First-principles data

Crystal; Space group; System; Functional; Near-Fermi-level density of states (DOS, window half-width ≈ 0.4 eV) [states/eV per atom]
cubic AlPt7; Fm-3m; V_Pt^{0} (next to 2 Al and 10 Pt), 32-site supercell; r2SCAN; 0.921